DFT results

magnesium beryllium telluride MgBe2Te3 in #9, (010) face, 12.6-Å-thick slab
functional: mBEEF
remark: doubtful: it includes the strain energy of another functional's geometry
surface energy: 0.38 J m⁻²

CoNi4 intermetallic in #87, (100) face, 8.2-Å-thick slab
functional: HISS
remark: doubtful: the cells may be in different spin or electronic states, so their differences needn't come from the stated change
WF: 3.99 eV